Computed values

PBEsol gives Ga3AuMg3Ge2 in P-62m a K_0 of 71 GPa.
HSEsol predicts that Cs3FrI4 in Cmmm has a K_0 of 10 GPa.